formula	case	theory	remark	result
antipolar orthorhombic (Pbca) ZrO2 with Ce on 6.25% of the cation sites	clamped to the polar phase's (001) plane at -3% biaxial strain, in its own lowest orientation, one quasi-random Zr30Ce2O64 cell	HSE06 on r2SCAN+rVV10 geometries	not checked against measurements	computed energy gap (counting any defect levels) 4.2 eV
polar Pca2₁ phase of ZrO2 with 6.25 cat.% Lu and 6.25 cat.% Ta	stress-free, one quasi-random Zr28Lu2Ta2O64 cell, uniform polarization reversal with oxygen crossing the cation planes, through Pbcm	HSE06 on r2SCAN+rVV10 geometries	-	computed energy gap (at the transition state) 5.2 eV
wurtzite AlN with Gd on 8.33% of the cation sites	(0001) film at -2% biaxial strain, one quasi-random Al44Gd4N48 cell, uniform polarization reversal through the layered hexagonal structure	HSE06 on r2SCAN+rVV10 geometries	4f levels left out	computed energy gap (at the transition state) 3.8 eV
polar orthorhombic (Pca21) ZrO2 with Yb on 12.5% of the cation sites and compensating vacancies on 3.12% of the O sites	stress-free, one quasi-random Zr28Yb4O62 cell, uniform polarization reversal through the tetragonal structure	HSE06 on r2SCAN+rVV10 geometries	4f levels left out	computed energy gap (at the transition state) 5.2 eV
HfO2 (tetragonal, P42/nmc) with [Zr] = 25% of cation sites and the dopants filling consecutive cation planes normal to the FE-phase a axis one by one	stress-free, Hf24Zr8O64 cell	DFT-HSE06	-	computed energy gap (counting any defect levels) 6.1 eV
polar Pca2₁ phase of HfO2 with 6.25 cat.% La and 6.25 cat.% Ta	(001) film at +2% biaxial strain, one quasi-random Hf28La2Ta2O64 cell	HSE06 on r2SCAN+rVV10 geometries	not checked against measurements	computed energy gap (counting any defect levels) 5.3 eV
non-polar orthorhombic (Pbcn) HfO2 with Al on 12.5% of the cation sites and compensating vacancies on 3.12% of the O sites, with the dopants filling adjacent cation planes in turn, normal to the polar phase's c axis	stress-free, Hf28Al4O62 cell	HSE06 on r2SCAN+rVV10 geometries	not checked against measurements	computed energy gap (counting any defect levels) 5.6 eV
In-doped wurtzite GaN with In on 8.33% of cation sites	stress-free, one quasi-random Ga44In4N48 cell	DFT-HSE06	this method missed its lab check	computed energy gap (counting any defect levels) 2.9 eV
rock salt Al0.67Sc0.33N with Gd on 4.17% of the cation sites	stress-free, one quasi-random Al30Sc16Gd2N48 cell	HSE06 on r2SCAN+rVV10 geometries	this method missed its lab check; 4f levels left out	computed energy gap (counting any defect levels) 2.2 eV
monoclinic HfO2, space group P21/c, with C substituted on 3.12% of the cation sublattice	stress-free, one quasi-random Hf31CO64 cell	DFT-HSE06	not checked against measurements	computed energy gap (counting any defect levels) 5.7 eV
t-Hf0.75Zr0.25O2 (space group P42/nmc) with uncompensated vacancies on 4.69% of the O sublattice	stress-free, one quasi-random Hf24Zr8O61 cell	DFT (LDA)	not checked against measurements	computed energy gap (counting any defect levels) 0.8 eV
La-doped wurtzite AlN (8.33% of cations replaced), dopants in full columns along [0001]	stress-free, Al44La4N48 cell, lowest unconstrained path found for polarization reversal in 48 formula units	HSE06 on r2SCAN+rVV10 geometries	-	computed energy gap (at the transition state) 4.1 eV
monoclinic HfO2, space group P21/c, with Te substituted on 3.12% of the cation sublattice	stress-free, one quasi-random Hf31TeO64 cell	HSE06 on r2SCAN+rVV10 geometries	not checked against measurements	computed energy gap (counting any defect levels) 4.7 eV
cation–anion codoped Pca2₁ Hf0.5Zr0.5O2 (Nb on 12.5% of cation sites, N on 6.25% of anion sites)	stress-free, one quasi-random Hf14Zr14Nb4O60N4 cell	DFT-PBEsol	not checked against measurements	computed energy gap (counting any defect levels) 2.7 eV
polar orthorhombic (Pca21) ZrO2 with Ti on 6.25% of the cation sites	(111) film at 0% biaxial strain, one quasi-random Zr30Ti2O64 cell, uniform polarization reversal with oxygen crossing the cation planes, through Pbcm	HSE06 on r2SCAN+rVV10 geometries	-	computed energy gap (at the transition state) 4.7 eV
wurtzite Ga0.75Sc0.25N with oxygen substituted on 12.5% of anion sites and a compensating cation-vacancy concentration of 4.17% of cation sites	stress-free, one quasi-random Ga34Sc12N42O6 cell, uniform polarization reversal through the layered hexagonal structure	HSE06 on r2SCAN+rVV10 geometries	-	computed energy gap (at the transition state) 2.9 eV
Ge-doped wurtzite Al0.67Sc0.33N with Ge on 18.8% of cation sites and charge-compensating vacancies on 6.25% of cation sites	stress-free, one quasi-random Al20Sc16Ge9N48 cell, uniform polarization reversal through the layered hexagonal structure	HSE06 on r2SCAN+rVV10 geometries	-	computed energy gap (at the transition state) 3.1 eV
Sn-doped polar orthorhombic Hf0.5Zr0.5O2 (Pca2₁) with Sn on 12.5% of cation sites	stress-free, one quasi-random Hf14Zr14Sn4O64 cell, lowest unconstrained path found for polarization reversal in 32 formula units	HSE06 on r2SCAN+rVV10 geometries	the saddle is unconfirmed	computed energy gap (at the transition state) 5.8 eV
Si-doped tetragonal HfO2 (P42/nmc) with 6.25% of the cation sites substituted	stress-free, one quasi-random Hf30Si2O64 cell	DFT-PBEsol	not checked against measurements; the tetragonal cell is distorted, and is tetragonal only on average	computed energy gap (counting any defect levels) 4.5 eV
perovskite-type SrTiO3 co-doped on the Ti sublattice with 1 Mg and 2 Ta per 4 formula units	lowest arrangement found, stress-free, space group P1	DFT-PBEsol	not checked against measurements	computed energy gap 1.8 eV
non-polar orthorhombic (Pbcn) HfO2 with Ti on 12.5% of the cation sites	stress-free, one quasi-random Hf28Ti4O64 cell	DFT (LDA)	not checked against measurements	computed energy gap (counting any defect levels) 3.4 eV
Yb-doped wurtzite GaN with Yb on 16.7% of cation sites	stress-free, one quasi-random Ga40Yb8N48 cell, uniform polarization reversal through the layered hexagonal structure	HSE06 on r2SCAN+rVV10 geometries	4f levels left out	computed energy gap (at the transition state) 2.4 eV
wurtzite AlN co-doped with Ca (8.33% of cation sites) and Ta (4.17% of cation sites)	stress-free, one quasi-random Al42Ca4Ta2N48 cell	DFT-r2SCAN	the same calculation in HSE06 missed its lab check	computed energy gap (counting any defect levels) 2.9 eV
Be-doped wurtzite ZnO with Be on 25% of cation sites	stress-free, one quasi-random Zn36Be12O48 cell	HSE06 on r2SCAN+rVV10 geometries	this method missed its lab check	computed energy gap (counting any defect levels) 3.4 eV